First-principles data

According to PBEsol, Ba2SrTi3O9 [P3m1] has an isotropically averaged refractive index n(λ → ∞) of 2.468 and a birefringence (ne − no) of -0.068.
According to r2SCAN, LaRh2B2C [I4/mmm, No. 139] has a minimum optical phonon frequency ω_min at the Γ point (imaginary modes negative) of 105.4 cm^-1.
At the r2SCAN level, HfTiMnRu [P4mm, No. 99] shows a minimum optical phonon frequency ω_min at the Γ point (imaginary modes negative) of 123.9 cm^-1.
According to HISS, Nb4InZnC2 [P-6m2, No. 187] has a density of states within about 0.2 eV of the Fermi energy of 0.318 states/eV per atom.
According to optB86b-vdW, Ti5MoSi2 [P-4m2, No. 115] (remark: doubtful: it includes the strain energy of another functional's geometry) has a ΔEf of -0.47 eV atom⁻¹.
According to MACE-MPA-0 (machine-learned potential), HfTiTaN3 [I4mm, No. 107] has an elastic constant C44 of 86.17 GPa, a Hill-averaged Poisson ratio of 0.323, an aggregate compressional wave velocity VP of 6.240 km s⁻¹, a S-wave velocity of the polycrystalline material of 3.191 km s⁻¹ and a Debye temperature from elastic constants of 480.7 K.
According to r²SCAN+rVV10, FeSi [P6/mmm] has a ΔEf of -0.15 eV atom⁻¹. When FeSi (P213) is measured, the formation enthalpy is -80.3 kJ/mol (298 K).
According to r2SCAN, Li2MgHgF6 [R3, No. 146] (+2% uniaxial deformation along [0001]) has an average volume per atom of 11.2 Å^3/atom.
At the r²SCAN+D3(BJ) level, LiHgCl3 [C2/m, No. 12] shows a theoretical density of 4.286 g/cm^3, a mean nearest-neighbour distance of 2.443 Å, a lattice parameter along the a axis of 12.68 Å, a lattice parameter b of 3.726 Å, a cell length c of 10.29 Å and a β angle of the conventional unit cell of 90.28 degrees.
According to PBEsol, CdGaAsS [R3m, No. 160] has an average electron effective mass of 0.04 mₑ.
According to r2SCAN, Cu5Ga [Cmmm, No. 65] has a density of states within about 0.2 eV of the Fermi energy of 0.308 states/eV per atom.
At the HSE03 level, MgSn [Pm-3m, No. 221] shows a density of states within about 0.2 eV of the Fermi energy of 0.413 states/eV per atom.
According to PBEsol, LaCo2PtAl2 [Cccm, No. 66] has an incompressibility of 142 GPa.
According to PBEsol, SrMgS2O8 [R-3, No. 148] (+1.5% (0001) biaxial strain) has a minimum optical phonon frequency ω_min at the Γ point (imaginary modes negative) of 84.21 cm^-1.
At the LDA level, ZnGa2Se4 [P-42m, No. 111] (remark: doubtful: it includes the strain energy of another functional's geometry) shows a ΔEf of -0.60 eV atom⁻¹.
At the PBEsol level, In2SbSe [P4/mmm, No. 123] shows a minimum optical phonon frequency ω_min at the Γ point (imaginary modes negative) of 14.65 cm^-1.
According to PBEsol, SrCoO6Br [P312, No. 149] (-1% uniaxial deformation along [0001]) has a minimum optical phonon frequency ω_min at the Γ point (imaginary modes negative) of 128.3 cm^-1.
At the r2SCAN level, K2PtS2 [Immm, No. 71] shows a maximum phonon frequency at Γ (simulation cell) of 351.4 cm^-1.
According to rev-vdW-DF2+U, Al3VO4Cl4 [Fmm2, No. 42] has a magnetic moment per atom of 0.17 Bohr magnetons per atom.
At the r2SCAN level, WRuIr2 [I-4m2, No. 119] shows a ΔEf of -0.19 eV atom⁻¹.
At the PBEsol level, SrSiTeO6 [P-6c2, No. 188] (using the BaSiTeO6 cell parameters) shows a static relative permittivity of 11.1.
According to PBEsol, MgLa2SiO6 [I4/m] has an average volume per atom of 10.9 Å^3/atom.
According to PBEsol, Co2AgAl [P3m1] has a ΔEf of 0.09 eV atom⁻¹.
According to r2SCAN, Rh2CuSi2 [P4/mbm, No. 127] has a ΔEf of -0.57 eV atom⁻¹.